Compound, Space group, Case, Theory, Remark, Surface energy σ [J/m^2]
orthorhombic HfTiVN₃, "Imm2, No. 44", "(010) surface, 6.5 Å thick film", optB88-vdW, doubtful: it includes the strain energy of another functional's geometry, 1.66